Computed values

Task: estimate the PET-OMAD-S (machine-learned potential) result for Ge5SnS4Se2 (P-3m1).
Answer: volume 20.6 Å3/atom

Task: estimate the r2SCAN result for RbNa2AgO2 (Pnnm).
Answer: volume 18.9 Å3/atom

Task: estimate the LDA result for half-Heusler LiMgSb (F-43m).
Answer: volume 23.1 Å3/atom

Task: estimate the PET-MAD-S 1.6 (machine-learned potential) result for CsScS2 (P63/mmc) (at 3 GPa).
Answer: volume 24.5 Å3/atom

Task: estimate the r2SCAN result for In3BP4 (Pmm2).
Answer: volume 21.6 Å3/atom

Q: What does r²SCAN+D3(BJ) give for ordered K0.4Li0.6I (C2/m)?
A: The volume is 33.6 Å3/atom.

Q: What does PBEsol give for Si3GeO8 (P2)?
A: The volume is 8.1 Å3/atom.

Task: estimate the HSE12s result for HfIrRhIn (I-4m2).
Answer: volume 16.6 Å3/atom